Formula  Case  Method  Remark  Result
polar o-HfO2 (011) (bulk Pmn2_1, free-standing slab, 5 cation layers)  indexed on a 3.4 × 5.1 × 3.8 Å cell, with 1 × (OH⁻ added on the positive face and H⁺ added on the negative face) per 43 Å² cell, faces named by its polarization as cut  r²SCAN on r²SCAN+rVV10 geometries  not checked against measurements  polymorph energy of the bulk from which the slab was cut, measured from the monoclinic (P21/c) bulk 125.0 meV per cation
freestanding ZrO2 membrane with (111) faces and 8 cation layers, derived from the polar oIII polymorph (Pca2_1)  bare slab, in-plane cell relaxed, areas taken before relaxation, polar axis [001]  LDA on r²SCAN+rVV10 geometries  not checked against measurements  polymorph energy of the bulk from which the slab was cut, measured from the monoclinic (P21/c) bulk 40.1 meV per cation; E_vac(P+ face) − E_vac(P− face) -2.47 eV